Calculated properties

compound  space group  system  functional  remark  result
CdI2  -  sheet, +1.5% biaxial strain in its plane  PBEsol+D3  -  computed minimum direct band gap 2.778 eV
InS  P63/mmc  on the lattice of InSe  PBE+D3(BJ)  -  average nearest-neighbor distance 2.579 angstrom; mean bond length between the S site and its 3 nearest neighbours 2.579 angstrom
ordered Si0.25Ge0.75O2  Immm  -  DFT (PBE)  -  longest O bond length in the first coordination shell 1.955 angstrom
CrOBr  -  sheet  r2SCAN meta-GGA  -  harmonic mean of the directional hole effective masses 0.822 m₀; maximum atom-resolved spin moment 2.453 μB
La2ScAl3O9  P-3m1  -  MACE-MPA-0 (machine-learned potential)  -  mean atomic volume 10.6 A^3/atom
Sc2InB2N5  Immm  external pressure of 6 GPa  DFT (PBEsol)  -  D(E) averaged from about 0.2 eV below to about 0.2 eV above EF 0.118 states/eV per atom
W3MoSe8  P-6m2  -  GFN1-xTB (tight binding)  -  computed energy gap 1.10 eV
alpha-TiNBr  Pmmn  -0.75% biaxial strain in the (001) plane  LDA+U  doubtful  electron band mass 0.44 m₀